Simulation summary

crystal	symmetry	theory	remark	energy of formation [eV/atom]
LuCuSn	No. 186	r2SCAN+SOC	-	-0.61
Ni7Au	No. 225	optB88-vdW	-	0.08
Sc2SnSb	No. 166	LDA	-	-0.77
Cd3HgZn2Se6	No. 8	HSE06	-	-0.70
FeIrCu2	P4mm	HSE06	not the ground state	0.07
Re4S5Se3	No. 156	r2SCAN+D3(BJ)	-	-0.31
Cd4Te3Se	No. 38	PET-OMAD-S (machine-learned potential)	-	-0.37
MgCd4Se5	No. 82	r2SCAN+D4	doubtful: it includes the strain energy of another functional's geometry	-0.88
VNi	P4/mmm	rMS-RPBEl	-	-0.21
VMoSiGe3	No. 8	MS-PBEl	doubtful: it includes the strain energy of another functional's geometry	-0.26
Ba2AuCu2	No. 166	LDA	doubtful: it includes the strain energy of another functional's geometry	-0.13
Mg2GeSiN4	No. 82	RPA@r2SCAN	-	-0.98
HfV3Pt4	No. 107	PBEsol	-	-0.48
CaZr2TeO8	Cmmm	LAK	doubtful: it includes the strain energy of another functional's geometry	-2.90
LaO2	No. 139	HSE06	-	-2.27
Pt5AlGa	P4/mmm	optB88-vdW	-	-0.51